DFT results

| Crystal | Symmetry | Case | Functional | Remark | Result |
|---|---|---|---|---|---|
| outward N diffusion at W(110) | - | surface coverage of 5.3 N atoms per nm², 3 per supercell, most weakly adsorbed atom going from its most favorable site no deeper than 2.15 Å to its most favorable surface site, the rest left on the surface | BEEF-vdW + harmonic transition-state theory on rescaled rev-vdW-DF2 geometries and vibrations | not checked against measurements | log10 of the rate constant in s⁻¹ (200 °C) 4.6; log10 of the rate constant in s⁻¹ (300 °C) 6.1; log10 of the rate constant in s⁻¹ (400 °C) 7.1 |
| Lu-doped rocksalt Ga0.75Sc0.25N with 16.7% of the cation sites substituted | - | stress-free, Ga28Sc12Lu8N48 SQS supercell, one configuration | r²SCAN+rVV10 | - | mean Bader charge of Ga 1.67 e; mean Bader charge of Sc 1.91 e; mean Bader charge of Lu 1.97 e; mean Bader charge of N -1.78 e |
| bare Ir(111) slab | - | Ru atom (bonded to H and 10 C) of intact adsorbed Ru(EtCp)2, surface coverage 0.98 nm⁻² | PBEsol ΔSCF on r²SCAN+rVV10 geometries | not checked against measurements; partly dissociated, with a bond stretched by over 18%; at best metastable, as a reacted form is lower; less sure for a transition metal in a compound | core-level Ru 3d5/2 binding-energy shift (relative to Ru bonded to 10 C in gaseous Ru(EtCp)2, after adding the adsorbate-free surface's work function) 0.96 eV |
| a-SiO2 (4.1 OH/nm²) | - | trimethylaluminium adsorbed, 1.45 nm² surface unit cell | transition-state theory on optB88-vdW//r²SCAN+rVV10 | not checked against measurements; one patch of a glass that a learned potential made; the slab has a lower form | Arrhenius activation energy of molecular desorption (250 °C) 0.99 eV; log10 of the rate constant of molecular desorption in s⁻¹ (150 °C) 6.4; log10 of the rate constant of molecular desorption in s⁻¹ (250 °C) 8.7; log10 of the rate constant of molecular desorption in s⁻¹ (350 °C) 10.2; log10 of the rate constant of molecular desorption in s⁻¹ (450 °C) 11.3 |
| non-crystalline Si3N4 with 4.3 surface NH2 and 4.3 surface NH per square nanometer | - | reaction [CH3O3S]* + HfCp(NMe2)3 → NMe2* + [CH3O3S]Hf(C5H5)(NMe2)2 (HfCp(NMe2)3 = (cyclopentadienyl)tris(dimethylamido)hafnium) at a full inhibitor layer of methanesulfonic acid (bound by MeSO3H + NH2* → CH3SO3* + NH3; 3.4 per nm²), 1.16 nm² surface unit cell | rev-vdW-DF2//r²SCAN+rVV10 | not checked against measurements; from a constrained structure, not a true saddle; its edge-sharing tetrahedra may be unusually reactive; one patch of a glass that a learned potential made; the slab has a lower form | transition-state energy (relative to the separated reactants) 3.55 eV; activation barrier (from the adsorbed state) 4.27 eV |
| C3≡Si• dangling bond near the SiO2/4H-SiC(11-20) interface | - | 0.8 Å into the 4H-SiC from interface 2, total charge +1, reaction: Si-H + H on an anion → bare Si + H2 | r²SCAN | one path at one site in one model; the H2 is bound to the site; the same calculation in HSE06 missed its lab check | forward barrier 0.95 eV; reverse barrier 0.14 eV; reaction energy (final less initial state) 0.81 eV |
| the aqueous cleavage of the Si-C bond of Si(OH)3-C2H5 (a cluster model of a low-k film, as made or after a plasma) by HF | - | 3 further explicit waters, etchant at 1 mol/L, associative path | ωB97M-V/SMD//B3LYP-D4 | this method missed its lab check | gas-phase electronic part of the Gibbs energy barrier at 25 °C 78.7 kJ/mol; continuum solvation part of the Gibbs energy barrier at 25 °C 25.0 kJ/mol; zero-point part of the Gibbs energy barrier at 25 °C 4.4 kJ/mol; thermal enthalpy part of the Gibbs energy barrier at 25 °C -2.7 kJ/mol; entropic (-TΔS) part of the Gibbs energy barrier at 25 °C 56.2 kJ/mol |
| H_i in a-In-Zn-O (In:Zn = 1:1) | - | structure 4, 162 atoms per cell | r²SCAN + transition-state theory | a learned potential made the glass; the activation energy is too high, to judge by measurements; corrected for the glass's own relaxation | activation energy of the defect's diffusivity (charge +1, 100 to 400 °C) 1.45 eV; log10 of the diffusivity's Arrhenius prefactor in cm²/s (charge +1, 100 to 400 °C) -1.8 |
| SiCl3N(C(CH3)(NCH3))(CH3)* → SiCl2N(C(CH3)(NCH3))(CH3)* + Cl* on the Ni-terminated δ-Ni2Si(100) surface (b < a < c) | - | - | optB88-vdW//rev-vdW-DF2 | the same calculation in rev-vdW-DF2 missed its lab check; DFT didn't follow the whole path | energy of the transition state relative to the gas-phase reactant -1.20 eV |
| dimerized Si0.5Ge0.5(100) (2×1) precovered with one H per dimer atom and loaded with an additional 1.6 HCl per nm² | - | recoil ejection of SiH2 from the surface, kick along the outward normal to the group SiH2 as a whole, which has 1 Si-Si and 1 Si-Ge bonds to the surface and whose Si lies 1.87 Å below the highest atom, 1.22 nm² cell at 0 K | r²SCAN | Bader's method divides the host's own bonds unreliably | Bader charge of the kicked Si (before the kick) 1.35 e; mean Bader charge of the Ge bonded to it (before the kick) -0.14 e; mean Bader charge of the Si bonded to it (before the kick) 0.09 e |
| neutral B atom interacting with a neutral V atom in vacuum | - | unrestricted formalism, lowest electronic state obtained | scalar-relativistic Hartree-Fock | unlike r2SCAN's | net number of unpaired spins (0.8 Å apart) 2; net number of unpaired spins (1.5 Å apart) 4; net number of unpaired spins (1.6 Å apart) 6 |
| gas-phase dissociative electron attachment e⁻ + Ru(OMe)2 → Ru(OMe)⁻ + OCH3 | - | - | B2GP-PLYP-D3(BJ)//ωB97X-D3(BJ) | not checked against measurements; a ground state's spin is unsure | thermochemical threshold energy at 0 K 2.56 eV |
| elementary step N(CH3)2* + * → CH3NCH2* + H* on Mo3Si(110) with Si termination | - | - | r²SCAN+rVV10//rev-vdW-DF2 | not checked against measurements | reaction energy (each species adsorbed separately) 0.41 eV |
| gas-phase reaction TaCl5(PH3) → TaCl5 + PH3 | - | - | a collision-limit estimate on ωB97M(2)//PBE0-D3(BJ) | not checked against measurements | log10 of an upper bound on the high-pressure rate constant in s⁻¹ (200 °C) 10.4; log10 of an upper bound on the high-pressure rate constant in s⁻¹ (300 °C) 11.6; log10 of an upper bound on the high-pressure rate constant in s⁻¹ (400 °C) 12.5 |
| Te-substitutional Ag in freestanding ML 2H-MoTe2 | - | - | HSE | such values missed their lab check | transition level above valence band (+1/0) 0.40 eV; transition level below conduction band (+1/0) 1.17 eV; transition level relative to the vacuum level (+1/0) -4.82 eV; transition level above valence band (0/-1) 1.01 eV; transition level below conduction band (0/-1) 0.56 eV; transition level relative to the vacuum level (0/-1) -4.21 eV |
| gas-phase bond cleavage in ReH3⁻ yielding ReH2 + H⁻ | - | - | ωB97M-V//ωB97X-D3(BJ) | not checked against measurements; a ground state's spin is unsure; the ion may have a lower form | dissociation energy at 0 K 3.32 eV |
| a-HfO2 (6.7 OH/nm²) | - | HfCl4 adsorbed on a full inhibitor layer of pyrrole (bound by pyrrole + OH* → C4H4N* + H2O; 3.3 per nm²), less one molecule per cell,, 1.19 nm² surface unit cell | r²SCAN+rVV10 | one patch of a glass that a learned potential made | shortest distance from the molecule's Cl to the surface's Hf 2.79 Å; shortest distance from the molecule's Hf to the surface's O 2.11 Å; height of the precursor's Hf above the undisturbed layer's top heavy atom -2.7 Å; net Bader charge of the adsorbed molecule -0.12 e |
| the reaction CH3OH* → CH2OH* + H* on Mo(110) precovered with 1.7 PhEt per nm² | - | 1.75 nm² cell, PhEt: ethylbenzene | r²SCAN+rVV10//rev-vdW-DF2 | the same calculation in rev-vdW-DF2 missed its lab check on clean surfaces' barriers; the search may have missed a lower arrangement of the layer; the clean surface's cell may differ in width | energy of the transition state less that on the clean surface, both relative to the gas 0.17 eV |
| gaseous CH2Br | - | name: bromomethyl radical | PBE0-D3(BJ)//ωB97X-D3(BJ) | - | adiabatic ionization energy 8.72 eV |
| SiH3(NiPr2) on clean Ta-terminated θ-TaN(0001) | - | coverage 1.12 per nm², reacted: split into SiC6H16N (on Ta) and H (on Ta), 1 Si-H bond opened | r²SCAN+rVV10 | this method missed its lab check; the surface is metastable, as it has a lower form; other products may be lower | reactive adsorption energy from the gas (negative if exothermic) -5.05 eV |
| InGaZnO4 in a low-density amorphous state at 5.53 g/cm³ | - | Ga atom (bonded to 4 O at 1.79 to 1.87 Å), pristine structure from quench run 3 | r²SCAN | such values missed their lab check; a learned potential made the glass | quadrupole coupling C_Q of ⁷¹Ga -16.9 MHz; field-gradient asymmetry η 0.49 |
| gas-phase dissociative electron attachment e⁻ + SnH3(NHMe) → SnH3⁻ + NHMe | - | - | CCSD(T)//ωB97X-D3(BJ) | not checked against measurements | thermochemical threshold energy at 0 K 0.97 eV |
| cobalt aluminide | #221 | free-standing 1.2 nm thick (110) film, thickness: 6 atomic layers, top-side adsorbate: ordered Cl at 8.9 atoms/nm², temperature: 300 K, transport direction: [1-10] | RPBE on rescaled PBEsol geometries | not checked against measurements; the adsorbed atoms are so close that they probably repel and overlap | ballistic conductance per width (Fermi level shifted by -0.2 eV) 6.53 G₀/nm; ballistic conductance per width (Fermi level shifted by -0.1 eV) 5.56 G₀/nm; ballistic conductance per width (Fermi level shifted by +0.1 eV) 4.87 G₀/nm; ballistic conductance per width (Fermi level shifted by +0.2 eV) 5.27 G₀/nm |
| a 5-atom Sn cluster on Ru(0001), with a quarter layer of O in hcp hollows (2×2) | - | lowest flat-lying form | r²SCAN+rVV10 | the slab's magnetism may be an artefact | shortest Sn-Sn distance within the cluster 3.08 Å; shortest distance to a surface Ru atom 2.66 Å; net Bader charge on the cluster 1.97 e; net Hirshfeld spin moment on the cluster 0.0 μB; adhesion energy against the free cluster frozen in this shape (positive if bound) 12.59 eV |
| Ga2O3 (amorphous) | - | O atom (bonded to 3 Ga at 1.83 to 2.02 Å), pristine structure from quench run 1 | r²SCAN with semicore states | such values missed their lab check; a learned potential made the glass | quadrupole coupling C_Q of ¹⁷O 4.97 MHz |
| gas-phase reaction SiF2(OH)2 → SiF(OH)2 + F | - | - | ωB97M-V//PBE0-D3(BJ) | - | bond dissociation enthalpy at 298 K 685.1 kJ/mol; Gibbs energy of reaction at 298 K and 1 bar 642 kJ/mol; Gibbs energy of reaction at 500 K and 1 bar 612 kJ/mol; Gibbs energy of reaction at 700 K and 1 bar 583 kJ/mol |
| aluminum nitride | - | point defect Au(Al), q = +1, S = 3/2, n_def = 1×10²⁰ cm⁻³, without phonon–carrier scattering, orientational average | r²SCAN + T-matrix and Boltzmann transport | this method missed its lab check on dopants that give free carriers; the defect's scattering is probably a little low; leaves out scattering by the defect's spin or reorientation | lattice thermal conductivity at 300 K (with only the defect's force-constant change) 178 W/(m K) |
| 3R-molybdenum disulphide | - | point defect H(i), chemical potentials referenced to the elemental phases | HSE | a lower state may be missing; not checked against measurements | formation energy with Fermi level in mid gap 1.36 eV; most stable charge with Fermi level in mid gap 1 e; formation energy with Fermi level at valence band top (charge +1) 0.69 eV; formation energy with Fermi level at valence band top (charge 0) 1.62 eV; formation energy with Fermi level at valence band top (charge -1) 2.74 eV |
| gaseous IrMe(CO) | - | name: carbonyl(methyl)iridium | binary-encounter-Bethe (BEB) theory on Hartree-Fock orbitals with an ωB97M-V threshold | not checked against measurements; Hartree-Fock's electronic state may differ from DFT's | total electron-impact ionization cross section at 50 eV 11.8 Å²; total electron-impact ionization cross section at 70 eV 12.4 Å²; total electron-impact ionization cross section at 100 eV 12.2 Å²; total electron-impact ionization cross section at 200 eV 9.87 Å²; total electron-impact ionization cross section at 500 eV 5.92 Å²; total electron-impact ionization cross section at 1000 eV 3.62 Å² |
| wurtzite GaN with Mg on 8.33% of the cation sites and Hf on 8.33% of the cation sites | - | stress-free, one quasi-random Ga40Mg4Hf4N48 cell | r²SCAN+rVV10 | the same calculation in HSE06 missed its lab check | calculated band gap (counting any defect levels) 2.27 eV |
| an isolated pair of neutral Ni and Pb atoms | - | lowest electronic state found, spin-unrestricted | scalar-relativistic CCSD(T) | unlike r2SCAN's | net number of unpaired spins (1.5 Å apart) 0.00 |
| non-polar orthorhombic (Pbcn) Hf0.5Zr0.5O2 with Ti on 25% of the cation sites | - | stress-free, one quasi-random Hf12Zr12Ti8O64 cell | r²SCAN+rVV10 | not checked against measurements | calculated band gap (counting any defect levels) 3.66 eV |